Calculations on gaseous Hf(NMe2)3(NSi2H6) (name: tris(dimethylamido)(disilylamido)hafnium) with ωB97X-D3(BJ) yield a vibrational zero-point energy of 8.252 eV.
With ωB97X-D3(BJ), we obtain for gaseous Mn(NH2)(CO)3⁻ (doublet, anion of: amidotricarbonylmanganese) a vibrational zero-point energy of 1.346 eV.
Calculations on gaseous GaCpMe2⁻ (doublet, anion of: (cyclopentadienyl)dimethylgallium) with ωB97X-D3(BJ) yield a vibrational zero-point energy of 4.163 eV.
With ωB97X-D3(BJ), we obtain for gaseous Pt(MeCp)Me2(NH2)⁺ (doublet, cation of: amidodimethyl(methylcyclopentadienyl)platinum) a vibrational zero-point energy of 5.841 eV.
With ωB97X-D3(BJ), we obtain for gaseous Nb(tBu)Cl4⁻ (doublet, anion of: (tert-butyl)tetrachloroniobium) a vibrational zero-point energy of 3.426 eV.